Formula & Case & Theory & Remark & Result \\
\hline
an isolated pair of neutral O and Bi atoms & lowest electronic state found, positive if the Bi end is positive & scalar-relativistic r2SCAN & - & dipole moment (0.5 Å apart) 1.87 D; dipole moment (0.6 Å apart) 2.68 D; dipole moment (0.7 Å apart) -0.65 D; dipole moment (0.8 Å apart) -0.89 D; dipole moment (0.9 Å apart) -3.72 D; dipole moment (1 Å apart) -2.51 D \\
amorphous Al$_{2}$O$_{3}$ with 7.2 OH/nm² & bis(cyclopentadienyl)dimethylhafnium adsorbed, simulation cell cross-section 1.11 nm² & transition-state theory on ωB97M-V//r2SCAN+rVV10 & not checked against measurements; includes a surface proton's move; one patch of a glass that a learned potential made; the slab has a lower form & Arrhenius activation energy of molecular desorption (250 °C) 0.95 eV; log10 of the rate constant of molecular desorption in s⁻¹ (150 °C) 8.4; log10 of the rate constant of molecular desorption in s⁻¹ (250 °C) 10.6; log10 of the rate constant of molecular desorption in s⁻¹ (350 °C) 12.1; log10 of the rate constant of molecular desorption in s⁻¹ (450 °C) 13.1 \\
wz-AlN with a cation-site Sc concentration of 16.7% & (0001)-oriented film at +1% biaxial strain, single Al$_{40}$Sc$_{8}$N$_{48}$ special quasirandom structure, monodomain & GGA-PBEsol & not checked against measurements & piezoelectric constant d33,f of a clamped film (along its normal) 10.29 pm/V \\
adsorbed AlBr$_{3}$ on Al-terminated Al$_{3}$Ti(110) & - & rev-vdW-DF2 & this method missed its lab check on binding energies & harmonic free energy of adsorption at 10 Pa (200 °C) -0.90 eV; harmonic free energy of adsorption at 10 Pa (300 °C) -0.65 eV; harmonic free energy of adsorption at 10 Pa (400 °C) -0.39 eV \\